First-principles data

An O vacancy holding one H (charge +1) in amorphous ternary oxide containing indium and zinc in a mole ratio of 1 to 1 was studied in r2SCAN (remark: not checked against measurements; a learned potential made the glass; with the core hole its sign may differ; some sites aren't minima in HSE06; some sites include a lasting rearrangement of the glass), where its 1σ scatter in the initial-state O 1s XPS binding-energy shift among 21 sites, each averaged over the O within 4 Å of the defect, relative to the same atoms without it equals 0.07 eV.

Within r2SCAN, interstitial H (charge -1; with two electrons trapped on metals) in amorphous ternary oxide containing indium and zinc in a mole ratio of 2 to 1 (remark: not checked against measurements; a learned potential made the glass; with the core hole its sign may differ; most sites may ionize in a larger cell; some sites aren't minima in HSE06; most sites include a lasting rearrangement of the glass; most sites are probably less stable than at charge +1) is found to have a scatter (1σ) of the initial-state O 1s binding-energy shift among 33 sites, each averaged over the non-hydroxyl O within 4 Å of the defect, relative to the same atoms without it of 0.12 eV.

An O vacancy holding two H (charge +2) in amorphous 1:4:1 indium-gallium-zinc oxide was studied in r2SCAN (remark: not checked against measurements; a learned potential made the glass; with the core hole its sign may differ; some sites aren't minima in HSE06; some sites include a lasting rearrangement of the glass), where its scatter (1σ) of the initial-state O 1s binding-energy shift among 9 sites, each averaged over the non-hydroxyl O within 4 Å of the defect, relative to the same atoms without it equals 0.07 eV.

Within r2SCAN, an O vacancy holding two H (charge +2) in amorphous InGaZnO4 (remark: not checked against measurements; a learned potential made the glass; with the core hole its sign may differ; some sites aren't minima in HSE06; some sites include a lasting rearrangement of the glass) is found to have a scatter (1σ) of the initial-state O 1s binding-energy shift among 15 sites, each averaged over the non-hydroxyl O within 4 Å of the defect, relative to the same atoms without it of 0.07 eV.